r2SCAN predicts that a freestanding [110]-oriented nanowire, 0.56 nm in diameter, of Al3Zr [I4/mmm] (D0₂₃ structure, repeat unit Al6Zr2 (8 atoms)) (remark: partly reconstructed from the ideal cut; magnetic here, unlike the bulk, perhaps spuriously) has a Fermi-level DOS per atom of 0.385 states/(eV atom).

LDA on PBEsol geometries gives randomly placed Sn atoms on Ta sites in Ta [Im-3m] (6.0 per 100 lattice sites) a Fermi-level DOS per atom of 1.1 states/(eV atom).